rev-vdW-DF2 run on Co(tmeda)Cl2 adsorbed on Si-terminated CoSi2(111) precovered with 2.7 N(CH3)2 per nm², 1.49 nm² cell, tmeda: tetramethylethylenediamine (remark: a bond is so stretched that an adsorbate may be little more than its pieces; includes a transfer of charge that depends on the cell, and is probably overstated) finished: nearest surface Si distance from adsorbate Co = 2.42 angstrom, shortest adsorbate-surface Co-Co bond length = 2.58 angstrom, nearest surface Si distance from adsorbate Cl = 2.25 angstrom, length of the C–N bond in the adsorbed state = 1.48 angstrom, d(C–C) in the adsorbate = 1.52 angstrom, length of the Co–Cl bond in the adsorbed state = 2.51 angstrom